hybrid DFT (HSE06) predicts that the La–Ga complex (La_Al–Ga_Al) in α-aluminum oxide (charge -1, spin 1/2, about C1 symmetry, nucleus: O with 3 Al at 1.79 to 1.91 Å and 1 Ga at 2.00 Å, 2.0 Å from the atom with the most spin) (remark: this charge is never the stable one) has an isotropic ¹⁷O hyperfine coupling a of -139 MHz, an axial ¹⁷O hyperfine coupling b (A∥ = a + 2b) of -15.0 MHz, a quadrupole coupling eQVzz/h of ¹⁷O of 1.76 MHz, a field-gradient asymmetry η of 0.70, a net spin on the atom (in its Voronoi cell) of 0.099 electrons and a net s spin on the atom (in its PAW sphere) of 0.015 electrons. PBEsol on HSE06 geometries predicts that Os on Hf's site in monoclinic HfO2 (space group P21/c) (charge +2, spin 1, about C1 symmetry, nucleus: O with 1 Os at 1.97 Å and 2 Hf at 2.12 Å, 1.97 Å from the atom with the most spin) has an isotropic ¹⁷O hyperfine coupling a of -3.56 MHz, an axial ¹⁷O hyperfine coupling b (A∥ = a + 2b) of -3.93 MHz, a quadrupole coupling eQVzz/h of ¹⁷O of -5.10 MHz and a net spin on the atom (in its Voronoi cell) of 0.063 electrons. hybrid DFT (HSE06) gives F on O's site next to Ga on Zr's site in monoclinic ZrO2 (space group P21/c) (charge +1, spin 1/2, on the O site with 3 Zr at a mean 2.09 Å, about C1 symmetry, nucleus: O with 3 Zr at 2.03 to 2.18 Å, 2.91 Å from the atom with the most spin) (remark: a lower, rearranged state exists) an isotropic ¹⁷O hyperfine coupling a of -4.35 MHz, an axial ¹⁷O hyperfine coupling b (A∥ = a + 2b) of -4.52 MHz, a quadrupole coupling eQVzz/h of ¹⁷O of -0.99 MHz, a field-gradient asymmetry η of 0.57, a net spin on the atom (in its Voronoi cell) of 0.025 electrons and a net s spin on the atom (in its PAW sphere) of 0.001 electrons.